DFT results

Within DFT (r2SCAN), a silicon-on-lithium substitution in rhombohedral lithium metaniobate [#161] is found to have a shortest Si–O separation, defect charge +3 of 1.79 Å, a displacement of Si from the lattice site in charge state +3 of 0.21 Å, a shortest Si–O separation, defect charge +2 of 1.77 Å and a displacement of Si from the lattice site in charge state +2 of 0.22 Å.

Within DD-r2SCAN, Pt on Ga's site in β-Ga2O3 [C2/m] (on the Ga site with 6 O neighbours at a mean 2.00 Å, net spin 0 μB at charge +1 and 1 μB at charge 0) (remark: such barriers missed their lab check, and real ones can be far lower) is found to have a classical barrier for electron capture at charge state +1 (configuration-coordinate diagram) of 0.00 eV and a Marcus barrier for electron capture in charge state +1 of 0.00 eV.

the aqueous conversion of [Hg(NH3)2(H2O)3]²⁺ (trigonal bipyramidal, singlet) to [Hg(NH3)2]²⁺ (linear, singlet) (balanced by liquid water) was studied in PBE0-D3(BJ)/SMD//B3LYP-D4 with no outer waters (remark: not checked against measurements), where its ΔG°(25 °C) equals -7.6 kJ mol⁻¹.

Within transition-state theory on r2SCAN+rVV10, the reaction C4H11O3Si* + H* → C4H10 + H2O3Si* at a full inhibitor layer of butyltrihydroxysilane (bound by Si(nBu)(OH)3 → SiC4H11O3* + H*; 2.8 per nm²) on SiOCH model surface of methylated a-SiO2 (2.8 Si-CH3/nm², 1.4 OH/nm²) (1.45 nm² cell) (remark: this method missed its lab check on layers' densities and losses; one patch of a glass that a learned potential made; the slab may have a lower form) is found to have a log10(net TOF / s⁻¹) at 150 °C, without competing reactions of -15.8, a log10(net TOF / s⁻¹) at 250 °C, without competing reactions of -10.3, a log10(net TOF / s⁻¹) at 350 °C, without competing reactions of -6.6 and a log10(net TOF / s⁻¹) at 450 °C, without competing reactions of -3.9.

gaseous PtOBr2 (name: dibromooxoplatinum) was studied in B2GP-PLYP-D3(BJ)//ωB97X-D3(BJ) (remark: not checked against measurements; a ground state's spin is unsure; lacks the spin-orbit correction), where its vertical IE equals 10.11 eV.

Within DFT (PBEsol), a single Mo atom adsorbed at a close-packed step of W(110) is found to have an energy change for attachment to the step from the lower terrace, relative to the terrace site of -0.524 eV.

Interstitial phosphorus in C-type dysprosium sesquioxide was studied in G₀W₀@r2SCAN + r2SCAN relaxation energies (remark: a lower state may be missing; an unsure finite-size correction; the host's gap may be too narrow; not converged with the cell's size; not checked against measurements; 4f levels left out), where its (3+/1+) CTL above the VBM equals 3.44 eV.

the dissociative (e,2e) ionization of gas-phase ZrF4(OH2) to H2O⁺ and neutral ZrF4 was studied in ωB97M-V//ωB97X-D3(BJ) (remark: not checked against measurements), where its 0 K thermochemical threshold energy equals 13.18 eV.

A Hf atom (bonded to 7 O at 2.01 to 2.71 Å and 1 N at 2.63 Å; 2.8 Å into the amorphous HfO2 from the electrode's outer plane) in a stack of amorphous HfO2 layer between (001)-oriented TaN electrodes was studied in PBEsol ΔSCF on r2SCAN geometries (remark: atoms' shifts narrowly missed their lab check; one small model of the interface; a final state screened by an electron from the metal, up to 1 eV under the poorly screened one; the oxide's binding energies are probably too high), where its Hf 4f BE shift vs. HfF4(g) (solid from EF, gas from E_vac) equals -7.77 eV.

Within HISS, a Si dangling bond (backed by three Si, a centre of the Pb family) near the interface of nitrogen-incorporated SiO2 on Si(001) (1.0 Å into the Si from interface 1) (remark: one site in one model; shallow levels aren't counted) is found to have a thermodynamically stable charge state with the Fermi level at the Si valence band maximum of 0.00 e and a defect charge state with the Fermi level at the Si conduction band edge of -1 e.

polar orthorhombic (Pca21) HfO2 with La on 3.12% of the cation sites and Nb on 3.12% of the cation sites (stress-free, one quasi-random Hf30LaNbO64 cell, uniform polarization reversal with the polar and spacer layers swapping roles) was studied in r2SCAN+rVV10 (remark: not checked against measurements), where its energy of the switched state relative to the initial state, with the dopant sites unchanged equals 0.6 meV per formula unit and its half the switched polarization along c equals 53.4 μC cm⁻².

Within ωB97M-V//PBE0-D3(BJ), the gas-phase reaction Ti(GeH3)Cl3 → TiCl3 + GeH3 (remark: not checked against measurements; unsure, as CCSD(T) disagrees) is found to have a ΔH_diss(298 K) of the bond of 140.2 kJ mol⁻¹, a ΔGr at 298 K and 1 bar of 93 kJ mol⁻¹, a ΔGr at 500 K and 1 bar of 59 kJ mol⁻¹ and a ΔGr at 700 K and 1 bar of 27 kJ mol⁻¹.

the reaction Zn(C2H5)(hfac)* → Zn(hfac)* + C2H5* on Ru(0001) (hfac: hexafluoroacetylacetonate) was studied in RPBE//rev-vdW-DF2 (remark: this method puts whole depositions too far uphill), where its ΔE_rxn (species adsorbed separately) equals -0.08 eV.

a 6-layer stack of BN in Ab Bc Ca Ab Bc Ca stacking (sites lettered from the bottom, anions in capitals) was studied in r2SCAN+rVV10 (remark: not checked against measurements), where its layer-projected weight of the conduction band minimum (CBM) on layer 5 from the bottom equals 38 % and its layer-projected weight of the conduction band minimum (CBM) on layer 6 from the bottom equals 26 %.

Within transition-state theory on ωB97M-V//r2SCAN+rVV10, tricarbonyl(trimethylenemethane)ruthenium adsorbed on a full inhibitor layer of butanoic acid (bound by nPrCOOH + NH2* → C4H7O2* + NH3; 4.3 per nm²), less one molecule per cell, on amorphous Si3N4 with 4.3 NH2 and 4.3 NH per nm² (1.16 nm² cell) (remark: not checked against measurements; one patch of a glass that a learned potential made; the slab has a lower form; with estimated vibrations) is found to have an activation energy for molecular desorption from the Arrhenius equation at 250 °C of 0.54 eV, a lg(k_des/s⁻¹), molecular desorption, T = 150 °C of 11.0 and a lg(k_des/s⁻¹), molecular desorption, T = 250 °C of 12.3.

the process WCl(g) + e⁻ → W(g) + Cl⁺(g) + 2e⁻ was studied in PBE0-D3(BJ)//ωB97X-D3(BJ) (remark: not checked against measurements; a ground state's spin is unsure), where its 0 K thermochemical threshold energy equals 17.16 eV.

Within ωB97M(2) with measured sublimation enthalpies, the reaction MoO2Cl2(g) + 1/2 chd(g) → Mo(s) + 1/3 C6H6(g) + CO2(g) + 2 HCl(g) (chd: 1,3-cyclohexadiene) (remark: the same calculation in ωB97M-V missed its lab check) is found to have an enthalpy of reaction at 298 K of 0.44 eV.

The (111) fault at 50% of the 1/6[11-2] shear displacement in cubic copper [#225] (in a short supercell) was studied in RPBE on r2SCAN geometries (remark: not checked against measurements), where its generalized stacking fault energy equals 151 mJ/m².

Within r2SCAN-D4//ωB97X-D3(BJ), the dissociation of gaseous OAc into CO2 and CH3 (parent molecule: the neutral radical of the acetato ligand) (remark: not checked against measurements) is found to have a D_0 of -0.47 eV.

An arsenic-on-indium substitution in rhombohedral IGZO [#160] (ordered model, neutral, averaged over directions) was studied in HSE06 (partly with r2SCAN force constants) + T-matrix and Boltzmann transport (remark: the same calculation in r2SCAN missed its lab check; the real, disordered material conducts heat much less well), where its critical defect concentration for a 10% drop in κL at 300 K equals 4.9e+19 per cm³.

the vapor-phase conversion of VOCl3 and Zn(C2H5)2 into VO(C2H5)Cl2 and Zn(C2H5)Cl by exchange of ligands was studied in ωB97M-V//ωB97X-D3(BJ) (remark: not checked against measurements), where its H(products) − H(reactants) at 298 K equals -68.1 kJ mol⁻¹, its Gibbs free energy of reaction at 100 °C and 1 bar equals -71.5 kJ mol⁻¹, its Gibbs free energy of reaction at 200 °C and 1 bar equals -72.5 kJ mol⁻¹, its Gibbs free energy of reaction at 300 °C and 1 bar equals -73.5 kJ mol⁻¹ and its Gibbs free energy of reaction at 400 °C and 1 bar equals -74.6 kJ mol⁻¹.

a single adsorbed Al atom on Al(111) surface-alloyed with Ta to 25% of the top layer was studied in transition-state theory on RPBE with r2SCAN+rVV10's prefactor (remark: not checked against measurements; the added element's arrangement is assumed), where its Γ_hop per path in the easiest direction at 25 °C equals 1.6e+07 s⁻¹, its Γ_hop per path in the easiest direction at 100 °C equals 1.7e+08 s⁻¹, its Γ_hop per path in the easiest direction at 250 °C equals 2.4e+09 s⁻¹ and its Γ_hop per path in the easiest direction at 400 °C equals 1.1e+10 s⁻¹.

An O atom (bonded to H and C, and to Ti of the surface) of intact adsorbed tBuCOOH on pristine TiN (100) facet (coverage 0.86 per nm²) was studied in PBEsol ΔSCF on r2SCAN+rVV10 geometries (remark: its lab check passed, but had no case like this; at best metastable, as a reacted form is lower), where its oxygen 1s electron binding energy below the Fermi level after calibration against a single experimental peak equals 533.11 eV.

a substrate-free HfO2 film 6 cation layers thick, cut parallel to the (100) plane of the monoclinic P21/c crystal (with 3 H2O taken up on each face per 27 Å² cell) was studied in one-shot HSE06 on r2SCAN+rVV10 orbitals and geometries (remark: not checked against measurements; some molecules are loosely bound and turn easily; sensitive to the arrangement of H; the k-mesh can miss a band edge), where its E_vac − E_CBM(bulk) at the surface with the higher vacuum level equals 2.72 eV and its depth of the bulk conduction band minimum below vacuum on the lower-vacuum-level side equals 1.48 eV.

A vacancy on the silicon sublattice next to interstitial oxygen in 4H-carborundum (4H polytype, charge -1, spin 1/2, on the hexagonal site of Si, about Cs symmetry, nucleus: C with 4 Si at 1.88 to 1.90 Å, 2.87 Å from the atom with the most spin) was studied in r2SCAN on HSE06 geometries, where its local spin population from Voronoi analysis equals 0.026 electrons.

Within scalar-relativistic ωB97M-V, the technetium–tin neutral-atom pair in isolation (lowest electronic state found, classical scattering by the repulsive part of the potential, by centre-of-mass energy) (remark: not checked against measurements) is found to have a momentum-transport cross section for collisions at 100 eV of 5.31 Å², a momentum-transport cross section for collisions at 300 eV of 3.36 Å², a momentum-transport cross section for collisions at 1000 eV of 1.88 Å² and a momentum-transport cross section for collisions at 3000 eV of 1.03 Å².

An In atom (neighbours O at 2.14, 2.17, 2.18, 2.24, 2.27 and 2.37 Å; nearest metal Ga at 2.99 Å; 3.95 Å from the defect) at an O vacancy (charge +1; the missing O was bonded to 2 In and 1 Ga; nearest metals In at 2.1 Å, In at 2.3 Å, Ga at 3.3 Å, In at 3.4 Å and In at 3.6 Å) in amorphous indium gallium oxide with an atomic In:Ga ratio of 1:1 was studied in HSE06 on r2SCAN geometries (remark: a learned potential made the glass; it may ionize in a larger cell; this form is never the stable one in HSE06), where its site-projected s spin magnetisation (PAW sphere) equals 0.004 electrons, its α minus β p-electron population in the atom's PAW sphere equals 0.000 electrons and its d-projected spin population within the atomic PAW sphere equals 0.000 electrons.

Within DFT (r2SCAN), interstitial O in amorphous In-Ga oxide (In:Ga = 3:1) (at a site where it rests at charge 0 as a peroxide ion, with O bonded to Ga at 2.04 Å, In at 2.14 Å, and O bonded to In at 2.16 Å, In at 2.32 Å, In at 2.40 Å, Fermi level at the conduction band minimum, against ½O2) (remark: a learned potential made the glass; not checked against measurements, and a related check on crystals missed; one site in one model) is found to have a defect formation energy E^f[X^q] for q = 0 of 0.83 eV and a defect formation energy E^f[X^q] for q = -2 of 0.07 eV.

anatase TiO2 co-doped with 1 Be on Ti and 2 F on O sites per 8 formula units (lowest arrangement found, stress-free, space group P1, the ideal anatase cell's axes a ≤ b) was studied in r2SCAN+rVV10 (remark: this method missed its lab check; the cell is polar, so this may be a frozen ferroelectric's response), where its soft-mode frequency (E ∥ a) equals 140 cm⁻¹, its soft-mode frequency along the b axis equals 242 cm⁻¹, its frequency of the soft mode polarized along c equals 356 cm⁻¹, its soft-mode dielectric strength normalised to the sum over all polar phonons (E ∥ a) equals 0.12, its relative contribution of the soft mode to the lattice dielectric constant along b equals 0.12 and its soft-mode share of the c-axis lattice permittivity equals 0.21.

Within RPBE//rev-vdW-DF2, AlH(CH3) on Al-terminated RuAl(100) (remark: the same calculation in rev-vdW-DF2 missed its lab check) is found to have an E_f relative to Al(s) and CH4(g) of 0.54 eV.

Within PBE0-D3(BJ)//ωB97X-D3(BJ), the gas-phase dissociative electron attachment e⁻ + GaMe(nPr) → Ga(nPr) + CH3⁻ (remark: not checked against measurements) is found to have a 0 K thermochemical threshold energy of 1.58 eV.

Within hybrid DFT (HSE06), vacancy-compensated Tb-doped Pca2₁ HfO2, Tb on 12.5% of cation sites and vacancies on 3.12% of O sites (stress-free, one quasi-random Hf28Tb4O62 cell) (remark: not checked against measurements; 4f levels left out) is found to have a calculated energy gap (counting any defect levels) of 5.4 eV.